Calculated properties

When interstitial H near the a-La2O3/a-SiO2 interface (3.0 Å from interface 2 in a-La2O3, coordinated by 1 La and 1 O in the +1 charge state and by 3 La in the -1 charge state) is calculated with TASK (remark: one site in one model; one charge is only metastable; the H stays a proton, with its electrons on the stack's own atoms; not converged with the cell's size; its depth differs with its charge; the same calculation in HSE06 missed its lab check), the defect level (+1/0) above E_V of a-La2O3 is 4.90 eV.